First-principles data

Formula & Space group & Method & Result \\
\hline
strontium lutetium sulfide (SrLu$_2$S$_4$) & Fd$\bar{3}$m & PBEsol & cell volume per atom 26.4 Å³ per atom \\
intermetallic W$_2$Nb$_5$ & R$\bar{3}$m & r2SCAN & average DOS within approximately ±0.2 eV of the Fermi level 1.038 states/eV per atom \\
LaCuSb & P-6m2 & PBEsol & cell volume per atom 23.9 Å³ per atom \\
intermetallic TiLi & P4/nmm & r2SCAN & cell volume per atom 18.8 Å³ per atom \\